First-principles data

Within r²SCAN on HSE06 geometries, B on Si's site next to a vacancy of O in α-quartz SiO2 (P3221) (charge 0, spin 1/2, about C1 symmetry, nucleus: O with 1 B at 1.36 Å and 1 Si at 1.61 Å, 3.95 Å from the atom with the most spin) is found to have a ¹⁷O quadrupole coupling constant of -6.14 MHz and a spin density integrated over the atom's Voronoi cell of 0.014 electrons.
Within r²SCAN on HSE06 geometries, an In-for-Al substitution (InAl) in α-Al2O3 (R-3c, No. 167) (charge +1, spin 1/2, about C1 symmetry, nucleus: O with 3 Al at 1.86 to 2.06 Å and 1 In at 2.37 Å, with the most spin) is found to have a ¹⁷O quadrupole coupling constant of -7.23 MHz and a spin density integrated over the atom's Voronoi cell of 0.429 electrons.
The Al–N complex (AlHf–NO) in monoclinic HfO2 (charge -1, spin 1/2, on the O site with 3 Hf at a mean 2.08 Å, about C1 symmetry, nucleus: O with 3 Hf at 2.03 to 2.14 Å, 2.95 Å from the atom with the most spin) was studied in r²SCAN on HSE06 geometries (remark: this charge is never the stable one), where its ¹⁷O quadrupole coupling constant equals -0.57 MHz and its spin density integrated over the atom's Voronoi cell equals 0.024 electrons.
Within r²SCAN on HSE06 geometries, a P-for-O substitution (PO) in OZn (charge 0, spin 1/2, about C1 symmetry, nucleus: O with 4 Zn at 1.96 to 1.98 Å, 3.29 Å from the atom with the most spin) is found to have a ¹⁷O quadrupole coupling constant of -0.76 MHz and a spin density integrated over the atom's Voronoi cell of 0.029 electrons.